Computed values

crystal & space group & system & functional & largest lasting moment of a d shell in the paramagnet [μB] & largest instantaneous moment of a d shell [μB] \\
\hline
orthorhombic TiMo$_5$PtAl & Pmm2 & neutral Pt vacancy, calculated in a cell of 32 atoms & PBEsol+DMFT & 0.151 & 1.784 \\
In2NiRh4Zn & P4/mmm & neutral V_In center (site 1 of 2), 32-atom supercell & PBEsol+DMFT & 0.699 & 1.186 \\
half-Heusler TiNiGe & F-43m & - & PBEsol+DMFT & 0.020 & 1.606 \\
NiAs-type PtSn & - & Mn dopant on a Pt site, doped with 12.5% manganese & PBEsol+DMFT & 3.343 & 3.523 \\
orthorhombic NbWIr$_3$Co$_3$ & Amm2 & Rh dopant on an Ir site (site 1 of 2), on 1 of 12 sublattice sites & PBEsol+DMFT & 0.337 & 1.716 \\
tetragonal Ti$_2$FeRh$_5$B$_2$ & P4/mbm & - & PBEsol+DMFT & 2.895 & 3.029 \\
hexagonal MnFeP & P-62m & - & PBEsol+DMFT & 2.798 & 3.120 \\
trigonal TaPt$_2$Se$_6$ & P-3m1 & Nb dopant on a Ta site, on 1 of 4 sublattice sites & PBEsol+DMFT & 0.401 & 1.765 \\